First-principles data

crystal; system; method; remark; γ_surf [J/m²]
fluorite-type neptunium dihydride; (111) surface, t_film = 14.8 Å; rVV10; "not the ground state; doubtful: it includes the strain energy of another functional's geometry"; 1.1